Ti-doped monoclinic ZrO2 (P21/c) with 6.25% of cation sites substituted, 0% biaxial strain relative to the polar phase's (111) plane, lowest-energy orientation for this phase, one Zr30Ti2O64 SQS cell / r²SCAN+rVV10 (remark: the monoclinic phase is strongly distorted) / cell volume normalized per cation site 35.28 Å^3 / σ_∥ (mean in-plane stress, tensile positive) 2.7 GPa
rocksalt-structured Al0.75Sc0.25N with substitutional Lu at a cation fraction of 12.5%, zero external stress, random alloy modelled by one Al30Sc12Lu6N48 SQS / r²SCAN+rVV10 / cell volume normalized per cation site 19.54 Å^3
antipolar orthorhombic (Pbca) ZrO2 with B on 6.25% of the cation sites and compensating vacancies on 1.56% of the O sites, stress-free, one quasi-random Zr30B2O63 cell / r²SCAN+rVV10 / cell volume normalized per cation site 33.62 Å^3
polar orthorhombic (Pca21) Hf0.5Zr0.5O2, (101) film at -2% biaxial strain, one quasi-random Hf16Zr16O64 cell / r²SCAN+rVV10 / cell volume normalized per cation site 32.74 Å^3 / avg. polar displacement of anions vs. ideal fluorite lattice sites 0.303 Å / σ_∥ (mean in-plane stress, tensile positive) -8.5 GPa
ZnO with 50% cation-site Mg doping in the layered-hexagonal (h-BN-type) phase, layers held planar, epitaxial constraint: wurtzite-phase (0001), biaxial strain -3%, single quasirandom configuration, Zn24Mg24O48 / r²SCAN+rVV10 / cell volume normalized per cation site 22.22 Å^3 / ratio of the c to the a lattice parameter 1.642 / σ_∥ (mean in-plane stress, tensile positive) -23.3 GPa
tetragonal (P42/nmc) Hf0.5Zr0.5O2 with Al on 6.25% of the cation sites, Gd on 6.25% of the cation sites and compensating vacancies on 3.12% of the O sites, stress-free, one quasi-random Hf14Zr14Al2Gd2O62 cell / r²SCAN+rVV10 (remark: the tetragonal cell is distorted, and is tetragonal only on average) / cell volume normalized per cation site 33.48 Å^3
Al0.75Sc0.25N with 8.33% cation-site B doping in the layered-hexagonal (h-BN-type) phase, layers held planar, epitaxial constraint: wurtzite-phase (0001), biaxial strain -2%, single quasirandom configuration, Al32Sc12B4N48 / r²SCAN+rVV10 / cell volume normalized per cation site 20.04 Å^3 / ratio of the c to the a lattice parameter 1.492 / σ_∥ (mean in-plane stress, tensile positive) -26.7 GPa
wurtzite AlN with In on 16.7% of the cation sites, (0001) film at -2% biaxial strain, one quasi-random Al40In8N48 cell, uniform polarization reversal through the layered hexagonal structure / r²SCAN+rVV10 / cell volume per cation at the saddle point 20.58 Å^3 / axial ratio c/a at the transition state 1.582 / calculated energy gap (at the transition state) 3.12 eV
wurtzite AlN with B on 8.33% of the cation sites and Lu on 8.33% of the cation sites, stress-free, one quasi-random Al40B4Lu4N48 cell, uniform polarization reversal through the layered hexagonal structure / r²SCAN+rVV10 / cell volume per cation at the saddle point 20.03 Å^3 / axial ratio c/a at the transition state 1.306 / calculated energy gap (at the transition state) 3.09 eV
polar Pca2₁ Hf0.5Zr0.5O2 containing Ca on 6.25% of cation sites together with compensating O-site vacancies on 3.12% of O sites, (001) film, biaxial strain ε = +2%, one quasi-random cation arrangement in a Hf15Zr15Ca2O62 cell / r²SCAN+rVV10 / cell volume normalized per cation site 34.78 Å^3 / avg. polar displacement of anions vs. ideal fluorite lattice sites 0.246 Å / σ_∥ (mean in-plane stress, tensile positive) 7.8 GPa
Al-doped wurtzite Ga0.75Sc0.25N with Al on 16.7% of cation sites, zero stress, one Ga28Sc12Al8N48 SQS supercell, best unconstrained minimum-energy path found for switching 48 f.u. / r²SCAN+rVV10 / cell volume per cation at the saddle point 24.08 Å^3 / axial ratio c/a at the transition state 1.585 / calculated energy gap (at the transition state) 2.79 eV
B4-type GaN with 16.7% of its cation sites occupied by Sc, columnar dopant ordering along the c axis, stress: 0, cell: Ga40Sc8N48, polarization reversal path: lowest found without constraints, formula units switched: 48 / r²SCAN+rVV10 / cell volume per cation at the saddle point 24.03 Å^3 / axial ratio c/a at the transition state 1.613 / calculated energy gap (at the transition state) 2.44 eV
Mg-Ti co-doped wurtzite GaN with 8.33% Mg and 8.33% Ti on the cation sites, zero stress, one Ga40Mg4Ti4N48 SQS supercell, best unconstrained minimum-energy path found for switching 48 f.u. / r²SCAN+rVV10 / cell volume per cation at the saddle point 23.50 Å^3 / axial ratio c/a at the transition state 1.627 / calculated energy gap (at the transition state) 2.09 eV
polar Pca2₁ Hf0.5Zr0.5O2 containing Y on 12.5% of cation sites together with compensating O-site vacancies on 3.12% of O sites, (111) film, biaxial strain ε = -2%, one quasi-random cation arrangement in a Hf14Zr14Y4O62 cell / r²SCAN+rVV10 / cell volume normalized per cation site 33.59 Å^3 / avg. polar displacement of anions vs. ideal fluorite lattice sites 0.232 Å / σ_∥ (mean in-plane stress, tensile positive) -6.2 GPa
La- and F-doped o-HfO2 (Pca2₁), La on 12.5% of cation sites and F on 6.25% of anion sites, zero stress, one Hf28La4O60F4 SQS supercell, best unconstrained minimum-energy path found for switching 32 f.u. / r²SCAN+rVV10 / cell volume per cation at the saddle point 35.11 Å^3 / calculated energy gap (at the transition state) 4.78 eV
polar orthorhombic (Pca21) ZrO2 with Y on 3.12% of the cation sites and Nb on 3.12% of the cation sites, zero external stress, random alloy modelled by one Zr30YNbO64 SQS / r²SCAN+rVV10 / cell volume normalized per cation site 33.98 Å^3 / avg. polar displacement of anions vs. ideal fluorite lattice sites 0.286 Å
La-doped wurtzite Al0.67Sc0.33N with La on 8.33% of cation sites, (0001) film, biaxial strain ε = -1%, one quasi-random cation arrangement in an Al28Sc16La4N48 cell / r²SCAN+rVV10 / cell volume normalized per cation site 24.25 Å^3 / ratio of the c to the a lattice parameter 1.564 / mean dimensionless internal parameter, u 0.3914 / σ_∥ (mean in-plane stress, tensile positive) -2.6 GPa
GaN with 4.17% cation-site B doping in the layered-hexagonal (h-BN-type) phase, layers held planar, epitaxial constraint: wurtzite-phase (0001), biaxial strain +2%, single quasirandom configuration, Ga46B2N48 / r²SCAN+rVV10 / cell volume normalized per cation site 22.13 Å^3 / ratio of the c to the a lattice parameter 1.540 / σ_∥ (mean in-plane stress, tensile positive) -5.4 GPa
antipolar orthorhombic (Pbca) Hf0.5Zr0.5O2 with Lu on 6.25% of the cation sites and compensating vacancies on 1.56% of the O sites, stress-free, one quasi-random Hf15Zr15Lu2O63 cell / r²SCAN+rVV10 / cell volume normalized per cation site 33.53 Å^3
polar orthorhombic (Pca21) HfO2 with Ba on 3.12% of the cation sites and compensating vacancies on 1.56% of the O sites, (001) film at +2% biaxial strain, one quasi-random Hf31BaO63 cell, uniform polarization reversal through the tetragonal structure / r²SCAN+rVV10 (remark: the tetragonal structure is no minimum here, so the path may pass by others) / cell volume per cation at the saddle point 34.58 Å^3 / calculated energy gap (at the transition state) 4.64 eV
antipolar orthorhombic (Pbca) HfO2 with Y on 12.5% of the cation sites and compensating vacancies on 3.12% of the O sites, stress-free, one quasi-random Hf28Y4O62 cell / r²SCAN+rVV10 / cell volume normalized per cation site 33.75 Å^3
wurtzite Al0.75Sc0.25N with Y on 4.17% of the cation sites, stress-free, one quasi-random Al34Sc12Y2N48 cell / r²SCAN+rVV10 / cell volume normalized per cation site 22.97 Å^3 / ratio of the c to the a lattice parameter 1.546 / mean dimensionless internal parameter, u 0.3923
tetragonal (P42/nmc) HfO2 with N on 3.12% of the anion sites and compensating vacancies on 1.56% of the O sites, clamped to the polar phase's (111) plane at +2% biaxial strain, in its own lowest orientation, Hf32O61N2 cell / r²SCAN+rVV10 (remark: the tetragonal cell is distorted, and is tetragonal only on average) / cell volume normalized per cation site 33.44 Å^3 / σ_∥ (mean in-plane stress, tensile positive) 2.5 GPa
polar Pca2₁ ZrO2 containing Al on 6.25% of cation sites together with compensating O-site vacancies on 1.56% of O sites, (001) layer, 0% biaxial strain, one quasi-random Zr30Al2O63 structure, lowest polarization-inversion path found with no constraint on the path, 32 formula units / r²SCAN+rVV10 / cell volume per cation at the saddle point 33.66 Å^3 / calculated energy gap (at the transition state) 3.97 eV